Computed values

## HfNiSi in R-3m, (10-11) surface, 10.5 Å film
HSE12s results
remark: doubtful: it includes the strain energy of another functional's geometry
surface energy γ: 2.1 J/m²